Calculated properties

1. amorphous indium zinc oxide with an atomic In:Zn ratio of 1:1, Zn atom (neighbours O at 1.89, 2.00, 2.00 and 2.03 Å; nearest metal In at 3.01 Å; 2.49 Å from the defect) at interstitial H (charge +1; as a hydroxyl; nearest metals Zn at 2.5 Å, Zn at 2.5 Å, In at 2.7 Å, In at 3.0 Å and In at 3.0 Å): HSE06 ΔSCF on r2SCAN geometries (remark: not checked against measurements; a learned potential made the glass; without the cell's charged background, about 0.2 eV higher per unit of positive charge) core-level Zn 2p binding-energy shift (relative to its element's mean in the defect-free film) 0.15 eV
2. acac(ads) + HCOOH(ads) → Hacac(ads) + HCOO(ads) on Pt(111), Hacac: acetylacetone (enol), acac: acetylacetonate: harmonic transition-state theory on optB88-vdW//rev-vdW-DF2 (remark: the same calculation in rev-vdW-DF2 missed its lab check on barriers) log10 of the forward rate constant in s⁻¹ (200 °C, per site at unit coverages) 12.8, log10 of the forward rate constant in s⁻¹ (300 °C, per site at unit coverages) 12.7, log10 of the forward rate constant in s⁻¹ (400 °C, per site at unit coverages) 12.6, log10 of the backward rate constant in s⁻¹ (300 °C, per site at unit coverages) 10.7
3. isolated Hf adatom at the B-type step (triangular microfacet) on Ir(111): RPBE energy at the step's foot relative to the terrace -0.820 eV
4. GaN (gallium nitride), Li_Ga-Li_i pair, charge 0, spin 1/2, about Cs symmetry, nucleus: Ga with 4 N at 1.94 to 1.95 Å, 4.37 Å from the atom with the most spin, mean of 2 alike: DD-PBE0 on HSE06 geometries (remark: the isotropic part lacks core polarization) isotropic ⁶⁹Ga hyperfine coupling a -9.13 MHz, axial ⁶⁹Ga hyperfine coupling b (A∥ = a + 2b) 0.98 MHz
5. gaseous MoCl3(NCMe), name: (acetonitrile)trichloromolybdenum: binary-encounter-Bethe (BEB) theory on G0W0 levels//ωB97X-D3(BJ) (remark: not checked against measurements) total electron-impact ionization cross section at 10 eV 0.405 Å², total electron-impact ionization cross section at 12 eV 1.40 Å², total electron-impact ionization cross section at 15 eV 4.74 Å², total electron-impact ionization cross section at 20 eV 10.0 Å², total electron-impact ionization cross section at 30 eV 17.1 Å², total electron-impact ionization cross section at 50 eV 22.4 Å²
6. O interstitial near the Al2O3/4H-SiC(0001) interface, 0.4 Å into the amorphous Al2O3 from interface 2, the C face, (000-1), of 4H-SiC against Al2O3, bonded to 1 C + 2 Si at charge +2, bonded to 1 Al + 1 C at charge -2: DFT-r2SCAN (remark: one site in one model; one charge is only metastable; its depth differs with its charge; the same calculation in HSE06 missed its lab check) transition level above valence band of 4H-SiC (+2/0) -0.21 eV
7. BBr3 + H2O2 → BBr2OOH + HBr (gas-phase protonolysis): ωB97X-D3(BJ) activation entropy at 298 K and 1 bar (from separated reactants, singlet path) -153.6 J/(mol K), zero-point contribution to the activation enthalpy (from separated reactants, singlet path) -8.8 kJ/mol
8. cubic BN (boron nitride) (F-43m), Si_B-V_B pair, charge -1, spin 1/2, about Cs symmetry, nucleus: B with 4 N at 1.52 to 1.59 Å, 1.52 Å from the atom with the most spin: DFT-HSE06 (remark: in a test radical the isotropic part was over 25% off the all-electron value) principal ¹¹B hyperfine value (smallest in size) -14.0 MHz, principal ¹¹B hyperfine value (middle in size) -22.9 MHz, principal ¹¹B hyperfine value (largest in size) -23.6 MHz, core-polarization part of the isotropic ¹¹B hyperfine coupling 2.24 MHz